First-principles data

Formula	Symmetry	System	Functional	Remark	Result
V₂NbHfS₈	No. 10	-	revPBE	doubtful: the cells may be in different spin or electronic states, so their differences needn't come from the stated change	DOS within ~0.4 eV of E_F 0.617 states/eV per atom
BiAsSeTe₂	No. 160	-	PBE+D3(BJ)	-	heat of formation -0.16 eV/atom
Sn3SSeTe	Imm2	-	PET-OMat-S (machine-learned potential)	-	heat of formation -0.36 eV/atom
Sc₃InN₄	No. 25	+3% biaxial strain in the (001) plane	r2SCAN	doubtful	average electron effective mass 0.37 m_e
Mg2TiGeO6	R3	-1.6% uniaxial strain along [0001]	LDA	-	calculated minimum direct energy gap 3.264 eV
Pb₂SeTe	No. 166	-	MACE-MPA-0 (machine-learned potential)	-	atomic volume 32.8 Å3/atom
spinel CdLu₂Se₄	-	-	PET-OMat-S (machine-learned potential)	-	heat of formation -1.49 eV/atom
Ge₂CTe₆	No. 21	-	PBE	-	calculated band gap 0.00 eV
AlSc₂Ga₃PN₅	No. 143	+4.5% biaxial strain in the (11-20) plane	GW (G0W0@PBE)	-	calculated minimum direct energy gap 2.975 eV
SnSi3O8	P3	+1.5% biaxial strain in the (0001) plane	PBEsol	-	energy relative to the unstrained structure 0.793 meV atom⁻¹; average in-plane stress (tensile positive) 0.833 GPa
Mg2ScPO2	I4/mmm	-	LDA	-	DOS within ~0.2 eV of E_F 0.019 states/eV per atom
CuC2N2S2	P-1	-	LDA	-	DOS within ~0.2 eV of E_F 0.225 states/eV per atom
GaIn₄BSb₆	No. 8	-	PBEsol	-	DOS within ~0.4 eV of E_F 0.114 states/eV per atom
AlSc₅N₆	No. 12	+1.6% biaxial strain in the (001) plane	PBE	-	energy relative to the unstrained structure 6.603 meV atom⁻¹; average in-plane stress (tensile positive) 6.014 GPa
HgCo₂Ti	No. 225	-	PBE	-	wavenumber of the lowest-lying optical phonon at the Brillouin zone centre (negative if imaginary) 183.5 cm-1
NbWO4	Cmmm	+0.8% biaxial strain in the (001) plane	PBE	-	longest W–neighbour distance in the first coordination sphere 2.059 Å; (001) out-of-plane strain -0.606 %
Al₅NiCo	No. 8	-	PBE	doubtful: it includes the strain energy of another functional's geometry	heat of formation -0.21 eV/atom
GaIn₂ScN₄	No. 156	-	LDA	-	heat of formation -0.75 eV/atom
Ge₂PBr	-	atomically thin sheet, +2% biaxial strain in its plane	PET-OMAD-S (machine-learned potential)	-	energy relative to the unstrained structure 3.952 meV atom⁻¹; mean normal membrane stress (tension positive) 1.439 N/m
GaInAsSb	No. 25	-	HSE06	doubtful: the step to a band edge, which was taken from another method's bands, may not hold here	calculated band gap 0.00 eV
cristobalite-type BPO4	I-4	-	HSE06@PBE	-	calculated band gap 9.57 eV
SnHf₂SiO₈	No. 119	-	MACE-MPA-0+D3(BJ) (machine-learned potential)	-	compression modulus 206 GPa
Zr₃Hf₂C₅	No. 166	-1% uniaxial strain along [1-100]	PBEsol	-	average lateral strain 0.215 %
GaInSiO₄	No. 12	-	LAK	doubtful: it includes the strain energy of another functional's geometry	heat of formation -1.98 eV/atom
Al₂YLaO₆	No. 155	-	r2SCAN	doubtful	hole conductivity effective mass (directional harmonic mean) 1.040 m_e
Hg₂Cd₂STe₃	No. 6	+2.4% biaxial strain in the (100) plane, other dimensions held	PBEsol	-	mean distance to the closest neighbouring atom 2.721 Å; d_min(Hg–first shell) 2.602 Å; longest Hg–neighbour distance in the first coordination sphere 2.899 Å
InScYN₃	No. 156	-	AM05	doubtful	hole conductivity effective mass (directional harmonic mean) 0.423 m_e
Ga₂SeS	No. 187	-	PBE+D3(BJ)	-	calculated band gap 1.09 eV
Si₂CN	No. 166	-	PET-MAD-S 1.6 (machine-learned potential)	-	heat of formation 0.30 eV/atom
LiHP₂O₆	No. 155	-	PBE+D3(BJ)	-	atomic volume 6.8 Å3/atom
MgPbO3	R-3	at 5 GPa	PBEsol	-	calculated minimum direct energy gap 1.417 eV
In2Ga3AlP6	P3m1	-	GFN1-xTB (tight binding)	-	atomic volume 23.2 Å3/atom